Computed values

compound	case	functional	remark	result
CoSi2(111) (bare, Si-Co-Si termination)	surface Co atom (bonded to 7 Si, and to Br of the adsorbate; 0.5 Å below the adsorbate-free surface's top heavy atom) beside adsorbed atomic Br, adsorbate coverage of 0.91 per nm²	r2SCAN ΔSCF on r2SCAN+rVV10 geometries	its lab check passed, but had no case like this; its calibration, in a metal, may not carry over	cobalt 2p3/2 electron binding energy below the Fermi level after calibration against a single experimental peak 778.22 eV
clean Co(0001) surface	Co atom (in C10H8Co; bonded to 10 C, and to Co of the surface) of reacted CoCp2 (split into C10H8Co (on Co) and 2 × H (on Co)), adsorbate coverage of 1.19 per nm²	PBEsol ΔSCF on r2SCAN+rVV10 geometries	its lab check passed, but had no case like this; its calibration, in a metal, may not carry over; other products may be lower; less sure for a transition metal in a compound	cobalt 2p3/2 electron binding energy below the Fermi level after calibration against a single experimental peak 779.49 eV
clean Ru(0001) surface	Co atom (bonded to 7 C, and to 2 Ru of the surface) of intact adsorbed CoCp(CO)2, adsorbate coverage of 0.99 per nm²	PBEsol ΔSCF on r2SCAN+rVV10 geometries	its lab check passed, but had no case like this; its calibration, in a metal, may not carry over; at best metastable, as a reacted form is lower; less sure for a transition metal in a compound	cobalt 2p3/2 electron binding energy below the Fermi level after calibration against a single experimental peak 779.11 eV
amorphous SiO2 with 4.1 OH per nm²	Co atom (in a molecule with no bond to the surface; bonded to 5 C and Co; one of 2 alike) of intact adsorbed dicobalt hexacarbonyl tert-butylacetylene, coverage 0.69 per nm²	PBEsol ΔSCF on r2SCAN+rVV10 geometries	its lab check passed, but had no case like this; one small patch, and a learned potential made the glass; the surface is metastable, as it has a lower form; its calibration, in a metal, may not carry over; less sure for a transition metal in a compound	Co 2p3/2 core-electron binding energy (CEBE) from the adsorbate-free substrate's vacuum level on a scale anchored to one measured line 786.15 eV
clean Si(100)-p(2×2) surface with asymmetric dimers	Co atom (bonded to 3 C and N, and to Si of the surface) of intact adsorbed Co(CO)3(NO), adsorbate coverage of 0.85 per nm²	r2SCAN ΔSCF on r2SCAN+rVV10 geometries	its lab check passed, but had no case like this; its calibration, in a metal, may not carry over; less sure for a transition metal in a compound	Co 2p3/2 core-electron binding energy (CEBE) from the adsorbate-free substrate's vacuum level on a scale anchored to one measured line 785.26 eV